We ran HSE06 on r2SCAN geometries on an O atom (bonded to 1 In, 1 Ga and 1 Zn; 3.33 Å from the defect) at an O vacancy (charge +2; the missing O was bonded to 2 In and 1 Ga; nearest metals Ga at 2.0 Å, In at 2.4 Å, Zn at 2.8 Å, Ga at 2.8 Å and In at 2.8 Å) in low-density a-InGaZnO4 model with ρ = 4.75 g·cm⁻³ (remark: such values missed their lab check; a learned potential made the glass; includes a lasting rearrangement of the glass) and found that its ¹⁷O quadrupolar coupling constant C_Q is 4.77 MHz.
We ran optB88-vdW//r2SCAN+rVV10 on the reaction O-H* + Hf(NEtMe)4 → O-Hf(NEtMe)3* + HNEtMe (Hf(NEtMe)4 = tetrakis(ethylmethylamido)hafnium) at a full inhibitor layer of acetylacetone (enol) (bound by Hacac + OH* → C5H7O2* + H2O; 3.3 per nm²), less one molecule per cell, on amorphous HfO2 with 6.7 OH/nm² (1.19 nm² cell) (remark: not checked against measurements; crowded by its periodic images; one patch of a glass that a learned potential made) and found that its E_a from the adsorbed state is 1.69 eV.
We ran rev-vdW-DF2//r2SCAN+rVV10 on the reaction [C4H10O3P]H* + RuCp2 → [C4H10O3P]Ru(C5H5)* + CpH (RuCp2 = bis(cyclopentadienyl)ruthenium) at a full inhibitor layer of butylphosphonic acid (bound by BuPO3H2 → PC4H10O3* + ½ H2; 5.7 per nm²), less one molecule per cell, on clean Ru(0001) surface (1.57 nm² cell) (remark: not checked against measurements; from a constrained structure, not a true saddle; the reference layer relaxed to a lower form) and found that its apparent activation energy relative to the separated reactants is 3.18 eV and its E_a from the adsorbed state is 3.62 eV.
When intact adsorbed CO2 on unpassivated silicon (100) in the p(2×2) tilted-dimer structure (coverage 0.85 per nm²) is calculated with r2SCAN on r2SCAN+rVV10 geometries, the change in vacuum level on adsorption (after minus before) is 0.64 eV.
When MoO2Cl2 adsorbed on a full inhibitor layer of acetic acid (bound by AcOH + OH* → C2H3O2* + H2O; 0.7 per nm²) on methylated amorphous SiO2 (a model of SiOCH), with 2.8 Si-CH3 and 1.4 OH per nm² (1.45 nm² cell) is calculated with r2SCAN+rVV10 (remark: one patch of a glass that a learned potential made; the slab may have a lower form), the minimum interatomic distance between Mo of the adsorbed molecule and O of the substrate surface is 2.77 Å, the Mo height of the precursor above the pristine layer's top heavy atom is 0.3 Å and the Bader charge of the adsorbate is -0.01 e.
We ran PBE0-D3(BJ)/SMD//B3LYP-D4 on cleavage of the Si–O bond by the oxygen atom of NH2OH in a Si(OH)F2-OSiH3 cluster representing SiO2 in water (3 further explicit waters, etchant at 1 mol/L, associative path) (remark: this method missed its lab check) and found that its maximum Gibbs energy rise from the reactants or any on- or off-path minimum to a later transition state at 25 °C is 65.7 kJ/mol and its common logarithm of the transition-state theory (TST) rate per bond per second in 1 molar etchant at 25 °C is 1.3.
When cleavage on the (100) plane of MoSi2 (space group I4/mmm) (C11b structure, with a stepped cut in a cell of 3.20 × 15.63 Å) is calculated with r2SCAN+rVV10 on r2SCAN geometries (remark: not checked against measurements), the relaxed work of separation W_sep for the lowest-energy structure found with r2SCAN (both surfaces combined) is 5.92 J/m2.
When N_i–N_C in 4H-silicon carbide (4H polytype, charge 0, Cs symmetry) is calculated with RPBE at r2SCAN's lattice, the bond length r(N–N) in the defect center is 1.409 Å.